Calculated properties

Formula	Space group	Functional	Electron eff. mass (ab plane) [m₀]	Conduction-band effective mass along c [m₀]
tetragonal BeS4Zn3	I-42m	DFT (r2SCAN)	0.24	0.27